1. Sr2SnO4 (Cmce), Re substituting for Sn, 1 in 4: GGA-PBEsol substitution energy E_sub 1.5 eV
2. EuC2 (I4/mmm), (100) slab, 3.8 Å thick layer: HISS (remark: doubtful: it includes the strain energy of another functional's geometry) surface energy γ 0.7 J m-2
3. C15 ZrCo2 (Fd-3m), neutral vacant cobalt site (VCo), calculated in a cell of 24 atoms: v2-sregTM DOS within ~0.4 eV of EF 1.283 states/eV per atom
4. HoNi2Ge2 (I4/mmm): PBEsol+SOC (remark: not the ground state) net magnetization 0.7 Bohr magnetons per atom